bare monoclinic HfO2(001), surface Hf atom (bonded to 5 O and H, and to Si of the adsorbate; 0.9 Å below the adsorbate-free surface's top heavy atom) beside intact adsorbed SiHMe3, coverage 0.95 per nm²
functional: r2SCAN on r2SCAN+rVV10 geometries
remark: the surface is metastable, as it has a lower form; at best metastable, as a reacted form is lower
ground-state QTAIM charge of Hf: 2.57 e
Bader charge of Hf with the core hole (hole charge included): 2.69 e